Simulation summary

| Crystal | Method | Remark | Result |
|---|---|---|---|
| the reaction CH2NH2* → CH2* + NH2* on Si-terminated CoSi2(111) | RPBE//rev-vdW-DF2 | not checked against measurements | reaction energy (each species adsorbed separately) -0.81 eV |
| the gas-phase ion-pair formation e⁻ + Fe(CO)4(PH3) → Fe(CO)4⁻ + PH3⁺ + e⁻ | B2GP-PLYP-D3(BJ)//ωB97X-D3(BJ) | not checked against measurements; the double hybrid and the other functionals disagree; spin-contaminated | thermochemical threshold energy at 0 K 10.83 eV |